1. Hf2ZrVO8 (Cmmm), -3.6% biaxial strain in the (001) plane, other dimensions held: DFT-PBEsol magnetic moment 0.08 Bohr magnetons per atom